First-principles data

We ran PBE on the (010) C1 Nb1 S1 Ta1 surface (Imm2, no. 44) (film 9.5 angstroms in thickness) and found that its work function φ is 4.61 eV.
We ran PBEsol on the (311) Al2 Pd1 surface (Fm-3m, no. 225) (film 3.6 angstroms in thickness) and found that its work function φ is 4.24 eV.
We ran r²SCAN on the (010) Ir1 Si2 Ti1 surface (P21/m, no. 11) (film 6.0 angstroms in thickness) and found that its work function φ is 4.69 eV.
When the (11-20) Al1 As2 B1 surface (R3m, no. 160) (film 5.6 angstroms in thickness) is calculated with PBE, the work function φ is 4.95 eV.
When the (100) ε-AuSn2 surface (film 7.1 angstroms in thickness) is calculated with PBE, the work function φ is 4.03 eV.
We ran r²SCAN on the (100) surface of Zr2Ga (I4/mcm) (9.9 Å film) and found that its work function φ is 3.04 eV.
We ran PBE on a free-standing 2D crystal of Hf1 Se4 Ta1 and found that its work function φ is 4.86 eV.
We ran LDA on a (110) film of GaCo (about 12 Å thick) and found that its work function φ is 5.12 eV.
We ran rSCAN on a free-standing 2D crystal of Bi1 Ge1 Sb1 Se4 (R3m, no. 160) (2L) (remark: doubtful) and found that its work function φ is 5.92 eV.
When the (001) B19 TiPt surface (film 14.5 angstroms in thickness) is calculated with PBE, the work function φ is 3.44 eV.
We ran PBEsol on the (001) Ru2 Si1 surface (Pnma, no. 62) (film 7.4 angstroms in thickness) and found that its work function φ is 4.73 eV.
When a film, in (11-20) orientation, of B2 Hf1 (thickness ≈ 8 Å, Mg substituted for the outermost Hf) is calculated with PBEsol, the work function φ is 4.50 eV.